Simulation summary

LaIrAl6 (P4/mmm), Zr substituting for La, 1 in 4; PET-OMAD-S (machine-learned potential); energy of substitution: 0.95 eV
InPd3 (P63/mmc), (0001) surface plane, 9.1 Å thick; DFT (PBEsol) (remark: doubtful); electronic density of states near the Fermi level (within about 0.2 eV): 1.064 states/eV per atom